Computed values

Ti2VAl (Fm-3m); DFT-r2SCAN; elastic constant C11 169 GPa; elastic constant C12 96.3 GPa; elastic constant C44 89.8 GPa
NbP2O7 (P21); DFT-r2SCAN; elastic constant C11 150 GPa; elastic constant C12 64.9 GPa; elastic constant C13 49.9 GPa; elastic constant C22 99.5 GPa; elastic constant C23 70.9 GPa; elastic constant C33 84.2 GPa